crystal  case  theory  remark  result
interstitial H in amorphous InGaZnO4  168-atom sample no. 4  HSE06 + transition-state theory with r2SCAN prefactors  a learned potential made the glass; the activation energy is too high, to judge by measurements; the highest saddle's energy is only estimated  log10 of the defect diffusivity in cm²/s, charge +1, 100 °C -20.0; log10 of the defect diffusivity in cm²/s, charge +1, 200 °C -15.8; log10 of the defect diffusivity in cm²/s, charge +1, 300 °C -13.1; log10 of the defect diffusivity in cm²/s, charge +1, 400 °C -11.2
H interstitial in amorphous Ga-Zn-O (Ga:Zn = 1:2)  realization no. 6 of the 156-atom cell  DD-PBE0 + transition-state theory with r2SCAN prefactors  a learned potential made the glass; the activation energy is too high, to judge by measurements; a lower path may be missing  log10 of the defect diffusivity in cm²/s, charge +1, 100 °C -17.5; log10 of the defect diffusivity in cm²/s, charge +1, 200 °C -14.0; log10 of the defect diffusivity in cm²/s, charge +1, 300 °C -11.6; log10 of the defect diffusivity in cm²/s, charge +1, 400 °C -10.0
amorphous indium gallium zinc oxide (In:Ga:Zn = 2:3:1 in atomic ratio) with interstitial hydrogen  averaged across samples  r2SCAN + transition-state theory  a learned potential made the glass; the activation energy is too high, to judge by measurements  log10 of the defect diffusivity in cm²/s, charge +1, 100 °C -19.4; log10 of the defect diffusivity in cm²/s, charge +1, 200 °C -15.6; log10 of the defect diffusivity in cm²/s, charge +1, 300 °C -13.2; log10 of the defect diffusivity in cm²/s, charge +1, 400 °C -11.5
interstitial H in amorphous In-Ga-Zn oxide (In:Ga:Zn = 1:1:4)  mean over samples  HSE06 + transition-state theory with r2SCAN prefactors  a learned potential made the glass; the activation energy is too high, to judge by measurements  log10 of the defect diffusivity in cm²/s, charge +1, 100 °C -16.9; log10 of the defect diffusivity in cm²/s, charge +1, 200 °C -13.5; log10 of the defect diffusivity in cm²/s, charge +1, 300 °C -11.4; log10 of the defect diffusivity in cm²/s, charge +1, 400 °C -9.9
H_i in amorphous Ga₂O₃  realization no. 7 of the 180-atom cell  DD-PBE0 + transition-state theory with r2SCAN prefactors  a learned potential made the glass; the activation energy is too high, to judge by measurements  log10 of the defect diffusivity in cm²/s, charge +1, 100 °C -18.5; log10 of the defect diffusivity in cm²/s, charge +1, 200 °C -15.0; log10 of the defect diffusivity in cm²/s, charge +1, 300 °C -12.6; log10 of the defect diffusivity in cm²/s, charge +1, 400 °C -11.0
amorphous indium gallium zinc oxide (In:Ga:Zn = 3:1:1 in atomic ratio) with interstitial hydrogen  realization no. 7 of the 168-atom cell  HSE06 + transition-state theory with r2SCAN prefactors  a learned potential made the glass; the activation energy is too high, to judge by measurements  log10 of the defect diffusivity in cm²/s, charge +1, 100 °C -17.7; log10 of the defect diffusivity in cm²/s, charge +1, 200 °C -14.3; log10 of the defect diffusivity in cm²/s, charge +1, 300 °C -12.0; log10 of the defect diffusivity in cm²/s, charge +1, 400 °C -10.4
V_O defect in amorphous In-Ga-Zn oxide, In/Ga/Zn = 1/4/1  realization no. 3 of the 174-atom cell  HSE06 (relaxed in HSE06) + transition-state theory with r2SCAN prefactors  a learned potential made the glass; not checked against measurements  log10 of the defect diffusivity in cm²/s, charge +2, 100 °C -21.4; log10 of the defect diffusivity in cm²/s, charge +2, 200 °C -17.0; log10 of the defect diffusivity in cm²/s, charge +2, 300 °C -14.1; log10 of the defect diffusivity in cm²/s, charge +2, 400 °C -12.1